Simulation summary

Q: What does PBEsol give for AgTe2 [C2/c]?
A: The average distance from Te to the nearest atom is 2.917 angstrom.

Task: estimate the r2SCAN+D3(BJ) result for Ga2Te4S [C2/m].
Answer: average distance from Te to the nearest atom 2.606 angstrom and average distance from S to the nearest atom 2.762 angstrom